Computed values

| Compound | Symmetry | Functional | Rigid-layer exfoliation energy [meV/Å²] | Centre-to-centre layer separation in the crystal [Å] | min. interlayer contact length [Å] |
|---|---|---|---|---|---|
| monoclinic KAs₂F₇ | P2₁/c, #14 | r2SCAN+rVV10 | 30.1 | 9.95 | 2.62 |
| monoclinic V₂TiTe₆ | C2/m, #12 | r2SCAN+rVV10 | 27.3 | 6.45 | 3.72 |
| monoclinic AsTeSe₃ | P2₁/m, #11 | r2SCAN+rVV10 | 39.6 | 4.68 | 3.05 |
| orthorhombic Sn₂InSbSe₅ | Cmc2₁, #36 | r2SCAN+rVV10 | 53.1 | 9.09 | 3.46 |
| monoclinic AlSbTe₃ | P2₁/m, #11 | r2SCAN+rVV10 | 20.3 | 6.58 | 3.43 |
| orthorhombic C₁₂H₉InO₆ | Pmc2₁, #26 | r2SCAN+rVV10 | 36.1 | 6.90 | 1.70 |
| monoclinic C₁₃H₈CuN₇S | P2₁/m, #11 | r2SCAN+rVV10 | 29.5 | 6.20 | 2.57 |